Calculated properties

Crystal & Symmetry & System & Functional & Theoretical E$_g$^dir [eV] \\
\hline
BeCd$_5$S$_4$Se$_2$ & Cm & - & evGW0@PBEsol & 2.046 \\
CsRbGeBr$_4$ & I4mm & +2% (110) biaxial strain & evGW0@r2SCAN & 2.480 \\